monoclinic ZrO2 (P21/c), Pb on Zr's site, net spin 1 μB at charge -1 and 0 μB at charge -2 by HISS (remark: one charge is never the lowest (negative U); such values missed their lab check) => relaxation energy in charge state -1, from the equilibrium geometry of charge state -2 1.11 eV, HR factor, q = -1, starting at the q = -2 geometry 20, ħω_eff, charge state q = -1, along the -1/-2 configuration coordinate 51 meV, relaxation energy in charge state -2, from the equilibrium geometry of charge state -1 1.15 eV, HR factor, q = -2, starting at the q = -1 geometry 21, ħω_eff, charge state q = -2, along the -1/-2 configuration coordinate 49 meV
the first transition state in the aqueous cleavage of the Si-O bond of Si(C6H5)(OH)2-OSiH3 (a cluster model of a low-k film or a silane's monolayer) by water (helped by H3PO4), 3 further explicit waters, etchant at 1 mol/L, associative path; at this point: Si-O forms by B3LYP-D4/C-PCM => d(Si–O) for the bond to the leaving group 1.706 Å, imaginary-mode frequency νi (magnitude) 104 cm^-1, incipient Si–O bond length 2.326 Å, forming bond–leaving group bond angle 175 degrees
polar orthorhombic (Pca2_1) Hf0.5Zr0.5O2, Mg on 3.12% of cation sites, compensating O vacancies on 1.56% of O sites, uncompensated O vacancies on 1.56% of O sites, at zero stress, single quasirandom Zr16Hf15MgO62 supercell without domain walls, tensor axes: 1 long axis, 3 along P (P = 0 in fluorite) by DFT (r2SCAN) (remark: not checked against measurements) => stiffness tensor element c44 78 GPa, stiffness tensor element c55 75 GPa, stiffness tensor element c66 116 GPa
the reaction CH3C(CH2)CH3* → CH3C(CH)CH3* + H* on Al/Ru-terminated RuAl(110) by optB88-vdW//rev-vdW-DF2 (remark: the same calculation in rev-vdW-DF2 missed its lab check) => activation barrier relative to the adsorbed reactant 0.35 eV, apparent activation energy relative to the gas-phase reactant -0.85 eV
Pca2₁ HfO2 with 6.25% Y on cation sites, compensated by vacancies on 1.56% of O sites, polar-phase (111) in-plane lattice, ε∥ = -1%, this phase in its lowest-energy epitaxial orientation, single quasirandom Hf30Y2O63 supercell by r2SCAN+rVV10 (remark: not checked against measurements) => calculated band gap (counting any defect levels) 3.8 eV
amorphous InGaO_x (In/Ga = 1/2), O atom (bonded to 2 In and 1 Ga; to 1 In and 2 Ga without the defect; 3.13 Å from the defect) at an O vacancy (charge +2; the missing O was bonded to 1 In and 2 Ga; nearest metals In at 2.1 Å, Ga at 2.2 Å, Ga at 2.4 Å, Ga at 3.0 Å and Ga at 3.7 Å) by DFT (r2SCAN) (remark: such values missed their lab check; a learned potential made the glass; includes a lasting rearrangement of the glass) => ¹⁷O C_Q 1.97 MHz, EFG asymmetry parameter η 0.78
CH3CHI adsorbed on Ir(111) precovered with 2.5 Me-amd per nm², 1.61 nm² cell, Me-amd: N,N'-dimethylacetamidinate by optB88-vdW//rev-vdW-DF2 (remark: the same calculation in rev-vdW-DF2 missed its lab check on clean surfaces) => formation energy w.r.t. CH4(g) + HI(g) + H2(g) 0.59 eV
cubic scandium sesquioxide (#206), fluorine-vacancy pair (F_O–v_O), at the global minimum of its migration energy profile by DFT-PBEsol (remark: a rival form or path lies close; not checked against measurements) => relaxation volume (charge state +1, electron reservoir at the VBM) 0.9 Å3, ΔV_rel (q = +1, EF = EC) 1.9 Å3
a shorted capacitor of wurtzite AlN (0001) between Pt(111) electrodes, 8 cation planes thick, fcc Pt strained to fit the film, abrupt single-domain model, with 1/3 N added for each outermost cation at its top interface, polarized away from the top interface by PBEsol on r2SCAN+rVV10 geometries (remark: not checked against measurements; an electrode reconstructed) => out-of-plane electric field in the film (negative when opposite to the polarization) 4.9 MV/cm
NiAl3 (#62), one excess Al atom, on a Ni site, having kicked out the Ni atom by LAK + defect scattering theory (remark: not checked against measurements; less reliable, as a host atom has left its site) => Tr(Δρ0)/(3c) (c → 0) 21.0 μΩ cm per at.%
clean rhodium (111) surface, ordered monolayer of the alkyne C20H38 (R-C≡CH → RCC* + ½ H2, R = octadecyl), 4.02 molecules per square nanometre, with 1 in the computational cell by rev-vdW-DF2 (remark: this kind of calculation missed its lab check) => z_max(molecules) − z_max(uncoated surface), excluding H atoms 17.8 Å
wurtzite AlN with In on 8.33% of the cation sites and Gd on 8.33% of the cation sites, stress-free, one quasi-random Al40In4Gd4N48 cell, lowest unconstrained path found for polarization reversal in 48 formula units by DFT (LDA) (remark: not checked against measurements) => polarization reversal barrier 86.0 meV per formula unit